amorphous InGaZnO_x (In/Ga/Zn molar ratio 1/1/4), Zn atom (bonded to 5 O at 2.06 to 2.18 Å), defect-free, quenched sample 2 by DFT-r2SCAN (remark: such values missed their lab check; a learned potential made the glass) → quadrupole coupling C_Q of ⁶⁷Zn -6.4 MHz, field-gradient asymmetry η 0.86
amorphous InGaZnO_x (In/Ga/Zn molar ratio 1/3/2), Zn atom (bonded to 4 O; 2.58 Å from the defect) at an O vacancy holding one H (charge +1; as H on metal; the missing O was bonded to 1 In, 1 Ga and 2 Zn; nearest metals Ga at 1.8 Å, Zn at 1.9 Å, In at 2.4 Å, Zn at 2.6 Å and Ga at 3.6 Å) by DFT-r2SCAN (remark: such values missed their lab check; a learned potential made the glass) → quadrupole coupling C_Q of ⁶⁷Zn 26.1 MHz, field-gradient asymmetry η 0.85